Task: estimate the r²SCAN result for ZrRuO4 (space group P21/c).
Answer: density 6.03 g/cc, energy relative to competing phases 118 meV/atom and crystal binding energy relative to isolated atoms 6.24 eV per atom

Task: estimate the r²SCAN+rVV10 result for Y2IrSe5 (space group P21/m).
Answer: density 7.06 g/cc, energy relative to competing phases 133 meV/atom, crystal binding energy relative to isolated atoms 5.12 eV per atom and Fermi-level density of states 0.36 per eV per atom